According to PBEsol + Boltzmann transport with a constant mean free path, D024 ZrPd$_{3}$ (space group P6$_{3}$/mmc, #194) (r2SCAN-optimized geometry) (remark: not checked against measurements) has a [ρ(B) − ρ(0)]/ρ(0) (orbital, B ⊥ J, mean of three axes, Bλ = 100 T nm) of 0.78 %, a [ρ(B) − ρ(0)]/ρ(0) (orbital, B ⊥ J, mean of three axes, Bλ = 1000 T nm) of 35 %, an orbital Δρ/ρ (B ∥ I, three-axis average, Bℓ = 100 T nm) of 0.15 % and an orbital Δρ/ρ (B ∥ I, three-axis average, Bℓ = 1000 T nm) of 4.3 %.
According to ωB97M-V/SMD//B3LYP-D4 with 12 explicit outer waters, the binding of C$_{2}$H$_{2}$O$_{4}$ to [MoO$_{2}$(C$_{2}$O$_{4}$)(H$_{2}$O)$_{2}$] in water to give [MoO$_{2}$(C$_{2}$HO$_{4}$)$_{2}$(H$_{2}$O)$_{2}$] (ligand, in any protonation state: oxalate) (remark: not checked against measurements, and ωB97M-V/SMD's mean absolute error on binding constants is 1.8 log units; a species often fell apart among outer waters) has a base-10 logarithm of the equilibrium constant at 25 °C of -6.1 and a standard Gibbs free energy of reaction at 25 °C of 34.9 kJ/mol.